{"formula": "delafossite PdCoO2", "sg": "R-3m", "case": "Cd substituting for Co, 1 in 7", "xc": "DFT-LDA", "remark": "doubtful: it includes the strain energy of another functional's geometry", "substitution energy [eV]": 2.74}
{"formula": "strontium scandium oxide Sr3Sc4O9", "sg": "R3, rhombohedral", "case": "Ca(Sc) (site 2 of 4), 1 in 8", "xc": "hybrid DFT (HSE06)", "remark": "doubtful: it includes the strain energy of another functional's geometry", "substitution energy [eV]": 4.78}
{"formula": "Cl3 N1 Y2", "sg": "Pbcn, orthorhombic", "case": "S(Cl) (3-fold site), 1 in 12", "xc": "MACE-MPA-0 (machine-learned potential)", "substitution energy [eV]": 1.81}
{"formula": "intermetallic TaVMo6", "sg": "P4/mmm, tetragonal", "case": "Hf(Ta), 1 in 4", "xc": "r2SCAN+SOC", "substitution energy [eV]": 0.44}
{"formula": "anti-NiAs-type niobium nitride", "case": "Pb(Nb), 1 in 18", "xc": "PET-OMat-S (machine-learned potential)", "substitution energy [eV]": 5.51}
{"formula": "orthorhombic Zn₂HfO₄", "sg": "Imma", "case": "B incorporated on the Zn sublattice (4-fold site), substitution level 1/8", "xc": "DFT (r2SCAN)", "substitution energy [eV]": 2.23}
{"formula": "Cu3 Sb1 Se4", "sg": "I-42m, tetragonal", "case": "As(Sb), 1 in 4", "xc": "DFT-LDA", "remark": "doubtful: it includes the strain energy of another functional's geometry", "substitution energy [eV]": 0.30}
{"formula": "As1 Cu3 S4", "sg": "P-43m, cubic", "case": "N(S), 1 in 16", "xc": "hybrid DFT (HSE06)", "remark": "doubtful: it includes the strain energy of another functional's geometry", "substitution energy [eV]": 2.32}
{"formula": "anti-bixbyite magnesium nitride", "case": "Sr(Mg), 1 in 24", "xc": "PBEsol+D3(BJ)", "remark": "doubtful: it includes the strain energy of another functional's geometry", "substitution energy [eV]": 1.50}
{"formula": "HfZr2SSe5", "sg": "P3m1", "case": "As substituting for Se (site 3 of 5), 1 in 20", "xc": "rev-vdW-DF2", "remark": "doubtful", "substitution energy [eV]": 1.94}
{"formula": "Mg2FeCo3", "sg": "R-3m", "case": "Ni substituting for Co, 1 in 12", "xc": "DFT (r2SCAN)", "remark": "doubtful: it includes the strain energy of another functional's geometry", "substitution energy [eV]": -0.10}
{"formula": "6R-TaS2", "sg": "R3m", "case": "Te substituting for S (site 1 of 4), 1 in 16", "xc": "BEEF-vdW", "remark": "doubtful: the cells may differ in a second way, such as a distortion that only some of them made, so their differences needn't come from the stated change", "substitution energy [eV]": 1.25}
{"formula": "intermetallic Ag3CuAl2", "sg": "P3m1, trigonal", "case": "Ga(Al) (site 2 of 2), 1 in 8", "xc": "OFR2", "remark": "doubtful: it includes the strain energy of another functional's geometry", "substitution energy [eV]": 0.15}
{"formula": "HfRuRhIn", "sg": "F-43m", "case": "Al substituting for In, 1 in 8", "xc": "hybrid DFT (HSE06)", "substitution energy [eV]": -1.14}
{"formula": "c-indium oxide", "case": "Be(In) (site 2 of 2), 1 in 16", "xc": "vdW-DF2", "remark": "doubtful: it includes the strain energy of another functional's geometry", "substitution energy [eV]": 0.31}
{"formula": "ordered Ga0.875Al0.125Sb", "sg": "Cm, monoclinic", "case": "Cd(Ga) (site 5 of 7), 1 in 21", "xc": "hybrid DFT (HSE06)", "remark": "doubtful: it includes the strain energy of another functional's geometry", "substitution energy [eV]": 0.90}
{"formula": "In3 P2 Sb1", "sg": "P21, monoclinic", "case": "Ge(Sb), 1 in 4", "xc": "DFT (r2SCAN)", "remark": "doubtful", "substitution energy [eV]": 0.74}
{"formula": "rhodium palladium selenide Rh5PdSe8", "sg": "F222, orthorhombic", "case": "S(Se) (next to 1 Pd and 3 Rh), 1 in 16", "xc": "DFT (r2SCAN)", "substitution energy [eV]": -0.14}
{"formula": "As1 S2 Sb2", "sg": "C2/m, monoclinic", "case": "B(As), 1 in 6", "xc": "PET-MAD-S 1.6+D3(BJ) (machine-learned potential)", "substitution energy [eV]": 2.00}
{"formula": "ordered Hf0.5Zr0.5TaTe4", "sg": "P-3m1, trigonal", "case": "I(Te) (site 1 of 4), 1 in 24", "xc": "SG4", "remark": "doubtful: it includes the strain energy of another functional's geometry", "substitution energy [eV]": -0.23}
{"formula": "CsRb2OsO4", "sg": "I-4m2", "case": "Rh substituting for Os, 1 in 4", "xc": "DFT (r2SCAN)", "remark": "doubtful: the cells may differ in a second way, such as a distortion that only some of them made, so their differences needn't come from the stated change", "substitution energy [eV]": 1.18}
{"formula": "Y2Pd2In", "sg": "P4/mbm", "case": "Ni substituting for Pd, 1 in 12", "xc": "SevenNet-l3i5 (machine-learned potential)", "substitution energy [eV]": 0.93}
{"formula": "molybdenum gallium carbide Mo2Ga2C", "sg": "P63/mmc, hexagonal", "case": "Al(Ga), 1 in 16", "xc": "DFT (r2SCAN)", "substitution energy [eV]": 0.01}
{"formula": "4H-silicon carbide", "case": "Cl(C) (site 1 of 2), 1 in 16", "xc": "WC", "remark": "doubtful: it includes the strain energy of another functional's geometry", "substitution energy [eV]": 4.24}
{"formula": "iridium aluminum oxide IrAl2O6", "sg": "P42/mnm, tetragonal", "case": "Zn(Al), 1 in 8", "xc": "OFR2", "remark": "doubtful: it includes the strain energy of another functional's geometry", "substitution energy [eV]": 5.41}
{"formula": "B1 Ga1 N1 P1", "case": "In(Ga) in a sheet, 1 in 8", "xc": "r2SCAN+D3(BJ)", "substitution energy [eV]": 0.88}
{"formula": "CdZnO2", "sg": "P-4m2", "case": "Al substituting for Zn, 1 in 8", "xc": "DFT (PBEsol)", "substitution energy [eV]": -3.78}
{"formula": "In7P2Sb5", "sg": "P1", "case": "S substituting for Sb (site 5 of 5), 1 in 10", "xc": "PET-MAD-S 1.6 (machine-learned potential)", "substitution energy [eV]": -0.50}
{"formula": "Mn3GeC", "sg": "R-3m", "case": "Sb substituting for Ge, 1 in 7", "xc": "DFT (r2SCAN)", "substitution energy [eV]": 0.37}
{"formula": "intermetallic ZrPt2Ag", "sg": "I4/mmm, tetragonal", "case": "Cu(Pt), 1 in 16", "xc": "DFT (r2SCAN)", "substitution energy [eV]": 1.48}
{"formula": "Ba2Ag3GaAl4", "sg": "C222", "case": "Sr substituting for Ba, 1 in 6", "xc": "r2SCAN+D3(BJ)", "remark": "doubtful: it includes the strain energy of another functional's geometry", "substitution energy [eV]": -0.18}
{"formula": "intermetallic CaPd3Au2", "sg": "P6/mmm, hexagonal", "case": "Cd(Ca), 1 in 6", "xc": "hybrid DFT (HSE06)", "remark": "doubtful", "substitution energy [eV]": 2.43}